Computed values

HSE06 on r²SCAN+rVV10 geometries predicts that Sc in place of Al paired with a vacancy of N at the 180° domain wall on (10-10) in wurtzite AlN (the zigzag inversion boundary IDB*, charge +1, defect at (0.333, 0.667, 0) and (0.667, 0.333, 0) of the non-polar parent's cell, one defect per 93 Å² of wall, wall moving held flat) (remark: not checked against measurements) has an activation energy for motion of an equal area of pristine domain wall of 3.071 eV. LDA on r²SCAN+rVV10 geometries predicts that a vacant O site at the 180° domain wall lying in the (100) plane of the polar o-phase (Pca2₁) of HfO<sub>2</sub> (tetragonal mode preserved across the wall, polar layers in registry, charge state 0, defect at (0.25, 0.25, 0.25) in the nonpolar parent cell, 4-fold coordinated O site, one defect per 51 Å² of wall, wall motion with O remaining inside its cation tetrahedron) (remark: not checked against measurements; depends on the cell's width) has an activation energy for motion of an equal area of pristine domain wall of 0.316 eV. PBEsol on r²SCAN+rVV10 geometries predicts that a N vacancy at the 180° domain wall on (10-10) in wurtzite GaN (zigzag inversion domain boundary (IDB*), charge state q = +3, one defect per 99 Å² of wall, planar wall motion) (remark: not checked against measurements) has an activation energy for motion of an equal area of pristine domain wall of 3.305 eV. HSE06 on r²SCAN+rVV10 geometries gives wurtzite AlN with O replacing N at the 180° domain wall on (21-30) (array of kinks spaced 2.5 cells apart on an IDB*, wall moves as the kinks move, defect of charge +1, wall area 123 Å²/defect) (remark: not checked against measurements) an activation energy for motion of an equal area of pristine domain wall of 1.497 eV. HSE06 on r²SCAN+rVV10 geometries gives yttrium replacing hafnium paired with a vacancy of oxygen at the 180-degree domain wall on (100) in polar orthorhombic (Pca21) HfO<sub>2</sub> (same tetragonal distortion in both domains, no polar-layer offset, q = +1, complex at nonpolar parent coordinates (0, 0, 0) and (0.25, -0.25, -0.25), 3-coordinate O site, 51 Å² of DW per complex, DW motion without O leaving its cation tetrahedron) (remark: not checked against measurements; depends on the cell's width) an activation energy for motion of an equal area of pristine domain wall of 0.337 eV. r²SCAN+rVV10 predicts that lanthanum replacing hafnium paired with a vacancy of oxygen at the 180-degree domain wall on (100) in polar orthorhombic (Pca21) HfO<sub>2</sub> (same tetragonal distortion in both domains, no polar-layer offset, q = +1, complex at nonpolar parent coordinates (0.5, 0, 0.5) and (0.25, -0.25, 0.25), 3-coordinate O site, 51 Å² of DW per complex, DW motion without O leaving its cation tetrahedron) (remark: not checked against measurements; depends on the cell's width) has an activation energy for motion of an equal area of pristine domain wall of 0.308 eV. HSE06 on r²SCAN+rVV10 geometries predicts that Al in place of Hf paired with a vacancy of O at the 180° domain wall on (100) in polar orthorhombic (Pca21) Hf0.5Zr0.5O2 (with the tetragonal pattern reversed and the polar layers in register, cations ordered in planes that alternate along c, charge +1, defect at (0, 0, 0) and (0.25, -0.25, 0.25) of the non-polar parent's cell, 3-fold O site, one defect per 51 Å² of wall, wall moving with oxygen crossing the cation plane) (remark: not checked against measurements) has an activation energy for motion of an equal area of pristine domain wall of 0.106 eV. r²SCAN on r²SCAN+rVV10 geometries predicts that a N vacancy at the 180° domain wall on (10-10) in wurtzite AlN (zigzag inversion domain boundary (IDB*), charge state q = +3, one defect per 185 Å² of wall, planar wall motion) (remark: not checked against measurements) has an activation energy for motion of an equal area of pristine domain wall of 6.017 eV. LDA on r²SCAN+rVV10 geometries predicts that substitutional Sc_Hf defect at the (010) 180° domain wall of Pca2_1 Hf<sub>0.5</sub>Zr<sub>0.5</sub>O<sub>2</sub> (tetragonal pattern unchanged across the wall, polar layers unshifted, cations ordered in alternating planes ⊥ c, charge q = -1, defect position (0, 0, 0) in nonpolar parent-cell coordinates, wall area 53 Å²/defect, non-crossing wall motion (each O stays in its own cation tetrahedron)) (remark: not checked against measurements) has an activation energy for motion of an equal area of pristine domain wall of 0.080 eV. LDA on r²SCAN+rVV10 geometries predicts that Sc in place of Ga paired with a vacancy of N at the 180° domain wall on (10-10) in wurtzite GaN (the zigzag inversion boundary IDB*, charge +1, defect at (0.333, 0.667, 0) and (-0.333, 0.333, 0) of the non-polar parent's cell, one defect per 99 Å² of wall, wall moving held flat) (remark: not checked against measurements) has an activation energy for motion of an equal area of pristine domain wall of 3.459 eV. PBEsol on r²SCAN+rVV10 geometries gives Ce in place of Hf at the head-to-tail 90° domain wall on (011) in polar orthorhombic (Pca21) HfO2 (a twin that exchanges b and c, by the operation (a,c,b), charge 0, defect at (0, 0, 0) of the non-polar parent's cell, one defect per 74 Å² of wall, wall moving with oxygen staying in its cation tetrahedron) (remark: not checked against measurements) an activation energy for motion of an equal area of pristine domain wall of 0.079 eV. LDA on r²SCAN+rVV10 geometries gives substitutional Y_Hf defect at the (010) 180° domain wall of Pca2_1 Hf<sub>0.5</sub>Zr<sub>0.5</sub>O<sub>2</sub> (with the tetragonal pattern reversed and the polar layers in register, which is locally Pbca, cations ordered in planes that alternate along c, at +1% biaxial strain across the polar axis, charge -1, defect at (0, 0, 0) of the non-polar parent's cell, one defect per 53 Å² of wall, wall moving with oxygen crossing the cation plane) (remark: not checked against measurements) an activation energy for motion of an equal area of pristine domain wall of 0.783 eV.